Computed values

With harmonic transition-state theory on optB88-vdW//rev-vdW-DF2, we obtain for decomposition of adsorbed CHCCHCH2CHC to adsorbed CCHCH2CHC and adsorbed CH on the Pt(111) surface (remark: the same calculation in rev-vdW-DF2 missed its lab check on barriers; the saddle has no imaginary mode on a rigid slab) a lg(k_fwd/s⁻¹) at 200 °C of 2.5, a lg(k_fwd/s⁻¹) at 300 °C of 4.4, a lg(k_fwd/s⁻¹) at 400 °C of 5.7 and a log10 of the reverse rate constant in s⁻¹ at 300 °C, per site at unit coverages of -2.6.
With transition-state theory with Eckart tunneling on ωB97M-V//ωB97X-D3(BJ), we obtain for the homogeneous gas-phase protolytic reaction between Ir(CH3O)2F4 and CH3OH producing Ir(CH3O)3F3 and HF (remark: this method missed its lab check on rates; strong spin-orbit coupling is left out) a decadic logarithm of the fraction of reactive collisions in the infinite-pressure limit at 100 °C of -19.3, a decadic logarithm of the fraction of reactive collisions in the infinite-pressure limit at 200 °C of -16.2, a decadic logarithm of the fraction of reactive collisions in the infinite-pressure limit at 300 °C of -14.1 and a decadic logarithm of the fraction of reactive collisions in the infinite-pressure limit at 400 °C of -12.6.
With HSE, we obtain for an antimony-on-gallium substitution (Sb_Ga) in GaP (spin magnetic moments of 0 and 1 μB in charge states +2 and +1, respectively) (remark: such values missed their lab check) an energy released on relaxing charge state +2 from the equilibrium geometry of charge state +1 to its own of 0.27 eV, a Huang–Rhys factor S for relaxation in charge state +2 from the geometry of charge state +1 of 10, a ħω_eff, charge state q = +2, along the +2/+1 configuration coordinate of 26 meV, an energy released on relaxing charge state +1 from the equilibrium geometry of charge state +2 to its own of 0.26 eV, a Huang–Rhys factor S for relaxation in charge state +1 from the geometry of charge state +2 of 10 and a ħω_eff, charge state q = +1, along the +2/+1 configuration coordinate of 25 meV.
Calculations on an oxygen–germanium defect pair (O_N–Ge_Si) in β-Si3N4 (most stable geometry for each charge state) with r²SCAN (remark: not checked against measurements) yield a P_min (q = -1, E_F at VBM), lowest principal value of the elastic dipole tensor P_ij (P > 0 for expansion) of 0.8 eV, a median eigenvalue of P_ij for q = -1 and E_F = E_v (positive = lattice expansion) of 2.1 eV and a maximum eigenvalue of the elastic dipole tensor P_ij for q = -1 and E_F = E_VBM (positive = expansive) of 16.6 eV.
Calculations on bilayer MgBr2 (parallel, AbC BcA stacking) (stacking sequence read from the bottom up, capital letters denote anions) with rev-vdW-DF2 (remark: not checked against measurements) yield an ω_shear (rigid layers) of 13.9 1/cm and an interlayer breathing mode of rigid layers of 31.2 1/cm.
Calculations on the etch step (*Ge)2(*GeCl)SiCl + Cl2(g) → (*Ge)(*GeCl)SiCl2 + *GeCl (Cl2 breaking the Si-Ge back bond; Ge in place of three of the site's Si neighbours) on (2×1)-reconstructed Si(100) surface with each dimer atom capped by a single Cl (1.18 nm² surface cell) with rev-vdW-DF2//r2SCAN+rVV10 (remark: not checked against measurements) yield an adsorption energy E_ads before reaction (negative = exothermic) of -0.17 eV and a reaction energy ΔE_r (product relative to isolated reactants) of -1.32 eV.
With ωB97M-V//ωB97X-D3(BJ), we obtain for the product complex (PC) for the ligand exchange RuHCl3(g) + SiH4(g) → RuH2Cl2(g) + SiH3Cl(g) (in the singlet electronic state) (remark: not checked against measurements; a ground state's spin is unsure) a relative enthalpy at 298 K (vs. separated reactants) of -144.2 kJ mol⁻¹.
With LAK with a full core hole on r2SCAN geometries, we obtain for an O atom (neighbours Zn at 2.03 Å (which has 5 O), In at 2.09 Å (3 O), In at 2.11 Å (5 O), Zn at 2.14 Å (4 O); 2.93 Å from the defect) at an O vacancy (charge 0; the missing O was bonded to 3 In and 1 Zn; nearest metals In at 1.2 Å, Zn at 2.1 Å, In at 2.3 Å, In at 3.1 Å and In at 3.2 Å) in amorphous indium zinc oxide with an atomic In:Zn ratio of 1:2 (remark: such values missed their lab check; a learned potential made the glass; the structure isn't a minimum in HSE06) an O K-edge XAS onset shift vs. the same atom in the defect-free structure of -0.44 eV and an O K-edge XAS centroid shift vs. the same atom in the defect-free structure of 0.11 eV.
With GGA-PBEsol, we obtain for wurtzite Al0.67Sc0.33N with Y on 16.7% of the cation sites ((0001) film at -3% biaxial strain, one quasi-random Al24Sc16Y8N48 cell, uniform polarization reversal through the layered hexagonal structure) a P_s along c (ΔP/2) of 109.0 μC/cm2.
With HISS, we obtain for C_Si near the SiO2/4H-SiC polar-face interfaces (model 3) (SiO2/4H-SiC(0001) (Si-face), interface 1, depth 0.8 Å in the 4H-SiC, coordinated by 3 C + 1 O) (remark: one site in one model; the same calculation in HSE06 missed its lab check) a disproportionation energy U_eff for 2 D^q → D^(q+1) + D^(q−1), q = 0 of 2.55 eV and a disproportionation energy U_eff for 2 D^q → D^(q+1) + D^(q−1), q = -1 of 0.70 eV.
With transition-state theory on rev-vdW-DF2//r2SCAN+rVV10, we obtain for the etch step (*C)3Si(OH) + H2O(g) → (*C)2Si(OH)2 + *CH (H2O breaking the Si-C back bond) on SiC (4H polytype, (0001) surface, each top Si singly H-terminated) (0.98 nm² surface cell) (remark: r2SCAN+rVV10 missed its lab check on barriers; on the hexagonally stacked one of this polytype's two terraces) a log10 reaction rate (s⁻¹ per free site, from gas, 1 Torr, 25 °C) of -43.5, a log10 reaction rate (s⁻¹ per free site, from gas, 1 Torr, 250 °C) of -24.2, a log10 reaction rate (s⁻¹ per free site, from gas, 1 Torr, 600 °C) of -13.9, a base-10 logarithm of the first-order rate constant in s⁻¹ for reaction of the adsorbed reactant at 25 °C of -39.7, a base-10 logarithm of the first-order rate constant in s⁻¹ for reaction of the adsorbed reactant at 250 °C of -18.3 and a base-10 logarithm of the first-order rate constant in s⁻¹ for reaction of the adsorbed reactant at 600 °C of -7.0.
Calculations on an isolated Mn adatom at the B-type step (triangular microfacet) on Rh(111) with GGA-PBEsol (remark: the same calculation in r2SCAN+rVV10 missed its lab check on barriers) yield an activation energy for adatom hopping on the upper terrace of 0.139 eV, a ledge diffusion barrier, hopping at the foot of the step of 0.382 eV, an energy barrier for an adatom at the upper step edge to hop down to the lower terrace of 0.643 eV, an Ehrlich–Schwoebel barrier for hopping (step-descent saddle energy minus terrace saddle energy) of 0.573 eV, a downhill exchange barrier at the step, from the upper edge of 0.527 eV and an Ehrlich–Schwöbel barrier via atomic exchange (saddle-point energy at the step minus that on the terrace) of 0.457 eV.
Calculations on the reaction MoH2Cp2* + H* → MoHCp2* + H2* on Mo/N-terminated β-Mo2N(001) with rev-vdW-DF2 (remark: this method puts whole depositions too far uphill; an adsorbate's ring lies on the surface, and has nearly left its metal) yield a reaction energy at infinite separation of the adsorbed species of 0.61 eV.
Calculations on the GeF3-NH2 + H2O2 reaction (aq, Ge–N cleavage, O–O retained, cluster model of oxidized Ge nitride surface) (associative attack at 1 molar etchant, with 3 more water molecules included explicitly) with LC-ωPBE-D3(BJ)/SMD//B3LYP-D4 (remark: this method missed its lab check) yield a free energy of the pre-reaction complex with respect to the isolated reactants at 25 °C of 33.6 kJ mol⁻¹, a free energy of intermediate 1 (adduct) at 25 °C with respect to the separated reactants of 8.0 kJ mol⁻¹, a Gibbs free energy change from the isolated reactants to the second transition state (hydrogen transfer) at 25 °C of 8.3 kJ mol⁻¹, a G(INT2, adduct) − G(separated reactants) at 25 °C of 0.4 kJ mol⁻¹, a relative Gibbs energy of intermediate 3 (adduct, 25 °C, separated reactants = 0) of -35.5 kJ mol⁻¹ and a Gibbs energy of the Ge–O bond-forming transition state TS4 referenced to infinitely separated reactants at 25 °C of -25.1 kJ mol⁻¹.
With r2SCAN-D4//ωB97X-D3(BJ), we obtain for the gas-phase protolysis Ni(CH2CHCH2)Cp + PH3 → Ni(PH2)Cp + CH3CHCH2 (remark: the same calculation in ωB97M-V missed its lab check on activation energies) an activation enthalpy at 298 K relative to the separated reactants on the triplet surface of 111.9 kJ mol⁻¹.
Calculations on a chromium-on-niobium substitution (Cr_Nb) in NbC [Fm-3m] (chemical potentials bounded by the elemental phases or spontaneous vacancy formation, competing compounds not considered) with optB86b-vdW on r2SCAN geometries (remark: not checked against measurements) yield a heat of solution of bulk chromium at the Nb-rich limit of 0.75 eV and a heat of solution of bulk chromium at the C-rich limit of 0.63 eV.
With transition-state theory on rev-vdW-DF2//r2SCAN+rVV10, we obtain for the etch step (*O)3Si(OH) + HCl(g) → (*O)3SiCl + H2O(g) (HCl replacing OH) on a-SiO2 (1.4 free OH nm⁻²) (Si site with initial Si-O bond lengths of 1.62, 1.64, 1.64 and 1.66 Å, cleavage of the 1.62 Å bond, 1.45 nm² surface cell) (remark: r2SCAN+rVV10 missed its lab check on barriers; one patch of a glass that a learned potential made; one site of one small amorphous model; other bonds change too; the surface is metastable, as it has a lower form) a base-10 logarithm of the first-order rate constant in s⁻¹ for reaction of the adsorbed reactant at 25 °C of -9.1, a base-10 logarithm of the first-order rate constant in s⁻¹ for reaction of the adsorbed reactant at 250 °C of -0.1 and a base-10 logarithm of the first-order rate constant in s⁻¹ for reaction of the adsorbed reactant at 600 °C of 4.7.
Calculations on S interstitial at the 60° 1/2⟨110⟩ dislocation in Al [Fm-3m] (1/2⟨110⟩(111) slip system, dislocation line along ⟨110⟩, one defect every 8.5 Å along the dislocation) with GGA-PBEsol (remark: the same calculation in r2SCAN missed its lab check) yield a binding energy to the dislocation (positive = attractive) of 1.84 eV.
With DD-r2SCAN, we obtain for a vacancy–tantalum defect pair (V_O–Ta_Zr) in monoclinic ZrO2 (most stable geometry for each charge state) (remark: the supercell may bias an open shell's anisotropy; not checked against measurements) a lowest eigenvalue of the elastic dipole tensor in charge state 0 (positive for lattice expansion) of -6.9 eV, a middle principal value of the elastic dipole tensor P_ij at q = 0 (positive = expands the crystal) of -5.8 eV and a highest principal component of the elastic dipole tensor, P_max (charge state 0, positive for expansion of the host) of -4.2 eV.
Calculations on a potassium-on-gallium substitution (K_Ga) in β-Ga2O3 (octahedral Ga site, -2 charge state, free-carrier scattering neglected, directionally averaged) with r2SCAN + T-matrix and Boltzmann transport (remark: this method missed its lab check on dopants that give free carriers; the defect's scattering is probably a little low) yield a threshold defect concentration (10% decrease in lattice thermal conductivity κ_lat, 300 K) of 3.1e+19 cm⁻³ and a threshold defect concentration (50% decrease in lattice thermal conductivity κ_lat, 300 K) of 5.1e+20 cm⁻³.
With HSE06//r2SCAN+rVV10, we obtain for the removal of one surface atom as GaCl3(g) on GaN(10-10) (one OH per top Ga, one H per top N) after HCl adsorption of 6.1 nm⁻² (0.99 nm² surface cell) (remark: not checked against measurements; a rebuilt layer, which a real surface needn't reach; an upper bound) a lowest-energy removal cost among the sites examined, any ligands taken off the surface of 1.09 eV.
Calculations on gaseous AlCl2(OSiH3) (name: dichloro(siloxo)aluminium) with G0W0@ωB97X-D3(BJ)//ωB97X-D3(BJ) (remark: not checked against measurements) yield an ionization energy of occupied level 8, counted from the highest, degenerate levels grouped of 14.8 eV, an ionization energy of occupied level 9, counted from the highest, degenerate levels grouped of 16.1 eV, an ionization energy of occupied level 10, counted from the highest, degenerate levels grouped of 19.1 eV, an ionization energy of occupied level 11, counted from the highest, degenerate levels grouped of 25.4 eV and an ionization energy of occupied level 12, counted from the highest, degenerate levels grouped of 30.7 eV.
With r2SCAN ΔSCF on r2SCAN+rVV10 geometries, we obtain for a Sn atom (in C6H18N3Sn; bonded to 3 N, and to O of the surface) of the adsorbed product of the step O-H* + Sn(NMe2)4 → O-Sn(NMe2)3* + HNMe2 on Ge(100)-(2×1) with every dimer capped by one OH and one H, the OH groups aligned on one side of the row (adsorbed at a surface density of 0.78 × 10¹⁴ per cm²) (remark: not checked against measurements; the product may have lower forms) an initial-state part of the Sn 3d5/2 shift (relative to Sn bonded to 4 N in gaseous Sn(NMe2)4) of 0.85 eV.
Calculations on an ordered monolayer of the phosphonic acid C12H24F3O3P (R-PO(OH)2 → RPO3H* + ½ H2, R = 12,12,12-trifluorododecyl) on clean copper (100) surface (grafting density 3.94 molecules/nm², 1 per simulation cell) with r2SCAN+rVV10 on rev-vdW-DF2 geometries (remark: not checked against measurements) yield a reaction energy per molecule relative to the uncoated surface and gas-phase molecules (negative = favorable) of -2.96 eV and a work function of the bare surface of 4.66 eV.